[a mean-field microkinetic model on optB88-vdW//rev-vdW-DF2 (worse than guessing on published processes)] thermal ALD of Ru on Ru(10-11) from Ru(EtCp)2, then O3, then H2, doses: 10 Pa for 2 s then 100 Pa for 10 s then 100 Pa for 10 s, with 5 s purges (remark: this model missed its lab check; the model has no sink for the precursor's carbon, so any that stays limits growth; saturation is unsure, as dense layers rebuild the surface; no growth of Ru; that may be false, as this functional puts deposition too far uphill): net GPC (Ru, 100 °C) = 0.00 atoms/nm²